Simulation summary

1. Y6C2S (C2/m): r2SCAN stiffness matrix element C11 90.4 GPa, stiffness matrix element C12 37.6 GPa, stiffness matrix element C13 53.4 GPa, stiffness matrix element C22 143 GPa, stiffness matrix element C23 32.7 GPa, stiffness matrix element C33 106 GPa
2. rhombohedral Ba2NiTeO6 (R-3m, #166): r2SCAN+U abs(m_spin) on Ni (SOC) 1.68 μB
3. monoclinic C10H20O2 (P2_1, #4): r2SCAN+rVV10 mean Bader effective charge Q_B of C 0.12 e, mean Bader effective charge Q_B of H 0.06 e, mean Bader effective charge Q_B of O -1.21 e
4. tetragonal NbNi8RhAl2 (P4/mmm, #123): r2SCAN Al 3p orbital occupancy per atom 2.4, E_F-referenced center of mass of the occupied Al 3p partial DOS -4.29 eV
5. orthorhombic La6Mg5Bi (Cmmm, #65): r2SCAN average Bader volume per La atom 31.3 Å³, average Bader volume per Mg atom 29.4 Å³, average Bader volume per Bi atom 44.9 Å³
6. rhombohedral AgIn2F7 (R-3m, #166): r2SCAN basal-plane hole effective mass 11 m_0
7. triclinic C10H12ClNO2 (P-1, #2): r2SCAN+rVV10 electric field gradient (EFG) V_zz at nitrogen nuclei -10.4 ×10²¹ V/m², quadrupole asymmetry parameter for nitrogen 0.26, N quadrupolar coupling constant C_Q (absolute value) 5.12 MHz, highest N NQR frequency 4.17 MHz, electric field gradient (EFG) V_zz at chlorine nuclei 34.7 ×10²¹ V/m², quadrupole asymmetry parameter for chlorine 0.09
8. tetragonal RhCuZn2 (I4/mmm, #139): r2SCAN formation energy per atom -0.32 eV/atom
9. cubic HfPdPtIn (F-43m, #216): r2SCAN formation energy per atom -0.85 eV/atom
10. monoclinic Sr6As2PSe (P2_1/c, #14): r2SCAN+rVV10 μ_0M_s 0.034 T, spin polarisation P(E_F) 89 %
11. ABW-type CsAlSiO4: r2SCAN shifted to the HSE06 gap direct absorption edge (α = 1 μm⁻¹) 7.80 eV, theoretical excess of the optical onset over the energy gap 1.41 eV, direct absorption edge (α = 10 μm⁻¹) 8.21 eV, direct absorption coefficient at 589 nm 0.00 per μm, ideal PCE at 0.5 μm absorber thickness (direct transitions only) 0.0 %
12. monoclinic Rb3DyHo2O6 (C2/m, #12): r2SCAN energy separation between the two highest valence bands 0.00 eV
13. orthorhombic Zn2Ga8Al3 (Cmmm, #65): r2SCAN CIE 1976 lightness 94, a* 0.00, CIELAB yellow-blue coordinate b* 1, colour coordinate C* (CIELAB) 1
14. hexagonal Y6NiAs2 (P-62m, #189): r2SCAN average Bader volume per Y atom 19.9 Å³, average Bader volume per Ni atom 33.3 Å³, average Bader volume per As atom 34.9 Å³
15. monoclinic KNiTc2O8 (C2/m, #12): r2SCAN+U magnetic moment on the nickel atom 1.61 μB, magnetic moment on the technetium atom -0.18 μB
16. monoclinic K3TlS3 (C2/m, #12): r2SCAN+rVV10 shifted to the HSE06 gap static index of refraction (electronic only) 2.01, electronic dielectric constant 4.04, refractive index n (λ = 589 nm) 2.13, birefringence in the long-wavelength limit 0.144, birefringence at a wavelength of 589 nm 0.192, Abbe number 9.1
17. orthorhombic CsPbBr3: r2SCAN+rVV10 electron effective mass 0.39 m_0
18. cubic Cs2NaMoF6 (Fm-3m, #225): HSE06 theoretical minimum direct band gap 4.91 eV
19. orthorhombic Y4NiPd3 (Pmm2, #25): r2SCAN imaginary part of the interband dielectric function at 3 eV 9.6, imaginary part of the interband dielectric function at 5 eV 6.5
20. cubic Ba2SrMoO6 (Fm-3m, #225): r2SCAN highest O NQR frequency 0.240 MHz
21. CaCu4Ga (Cmmm): r2SCAN electric field gradient (EFG) V_zz at calcium nuclei 2.33 ×10²¹ V/m², quadrupole asymmetry parameter for calcium 0.11, Ca quadrupolar coupling constant C_Q (absolute value) 2.30 MHz, highest Ca NQR frequency 0.491 MHz, electric field gradient (EFG) V_zz at gallium nuclei 3.72 ×10²¹ V/m², quadrupole asymmetry parameter for gallium 0.13
22. tetragonal CsGa3 (I-4m2, #119): r2SCAN conduction-band density-of-states effective mass 0.57 m_0, N_c at 300 K 1.1e+19 per cm³, CB1–CB2 separation 0.60 eV, valence-band hole effective mass 0.23 m_0, m*_DOS,h 1.7 m_0, N_v at 300 K 5.8e+19 per cm³
23. monoclinic Rb2KVCl6 (C2/m, #12): r2SCAN+U+rVV10 convex hull distance ΔE_hull 20 meV/atom, density ρ 2.73 g cm⁻³
24. orthorhombic BaCu4S3 (Cmcm, #63): r2SCAN density ρ 5.64 g cm⁻³
25. monoclinic C7H6Cl2N2O (P2_1/c, #14): r2SCAN + spin-orbit coupling hole-band spin splitting 0.00 meV, linear spin-splitting coefficient for holes 0.00 eV Å, conduction band spin-splitting energy 0.00 meV, spin-splitting strength α in the conduction band 0.00 eV Å
26. orthorhombic CHKN2 (P2_12_12_1, #19): r2SCAN+rVV10 formation energy per atom -0.41 eV/atom
27. tetragonal Hf5VSb2 (I4/mcm, #140): r2SCAN electric field gradient (EFG) V_zz at vanadium nuclei -1.64 ×10²¹ V/m², quadrupole asymmetry parameter for vanadium 0.00, V quadrupolar coupling constant C_Q (absolute value) 2.06 MHz, highest V NQR frequency 0.442 MHz, electric field gradient (EFG) V_zz at antimony nuclei 14.9 ×10²¹ V/m², quadrupole asymmetry parameter for antimony 0.81
28. Gd2GeI2 (P-3m1): r2SCAN+rVV10 stiffness matrix element C11 72.3 GPa, stiffness matrix element C12 19.5 GPa, stiffness matrix element C13 11.0 GPa, stiffness matrix element C33 34.7 GPa, stiffness matrix element C44 8.3 GPa, stiffness matrix element C14 -0.3 GPa
29. tetragonal RbKGeBr4 (I4mm, #107): r2SCAN+rVV10 shifted to the HSE06 gap n_⊥c (λ = 589 nm) 2.41, n_c(589 nm) 2.03
30. CrAl (P4/nmm): r2SCAN mean Bader effective charge Q_B of Cr -0.32 e, mean Bader effective charge Q_B of Al 0.32 e
31. monoclinic Hf2Zr2Ni2In5 (P2/m, #10): r2SCAN first-neighbor distance r(Ni–Ni) 2.48 Å, nearest-neighbour bond length d(Hf–Ni) 2.60 Å, nearest-neighbour bond length d(Zr–Ni) 2.66 Å, nearest-neighbour bond length d(Ni–In) 2.76 Å, first-neighbor distance r(In–In) 2.95 Å
32. tetragonal MgRu2P2 (I4/mmm, #139): r2SCAN first-neighbor distance r(P–P) 2.25 Å, nearest-neighbour bond length d(Ru–P) 2.32 Å, nearest-neighbour bond length d(Mg–Ru) 3.03 Å